## tetragonal Si₂BAs (I4̄2d, tetragonal), electrons in the conduction band
r2SCAN + spin-orbit coupling results
remark: The undoped crystal's own electrons and holes change the coefficient by 10 μV/K or more up to 10¹⁸ per cm³ at 300 K, up to 10¹⁹ at 600 K and up to 10²⁰ at 900 K, and the second set's often at heavier doping and lower temperature too. Those values hang on the gap, and on giving electrons and holes the same relaxation time. r2SCAN usually makes a gap too narrow. HSE06 gives these bands a gap of 0.58 eV
Seebeck coefficient at 600 K and a carrier concentration of 1e+18 cm⁻³: -64 μV K⁻¹
Seebeck coefficient at 600 K and a carrier concentration of 1e+19 cm⁻³: -242 μV K⁻¹
Seebeck coefficient at 600 K and a carrier concentration of 1e+20 cm⁻³: -166 μV K⁻¹
Seebeck coefficient at 600 K and a carrier concentration of 1e+21 cm⁻³: -43 μV K⁻¹

## monoclinic Mg₂MnTe₃ (Cc, monoclinic)
r2SCAN+rVV10 results
average Mg vibrational frequency ωav: 227 1/cm
average Mn vibrational frequency ωav: 154 1/cm
average Te vibrational frequency ωav: 95 1/cm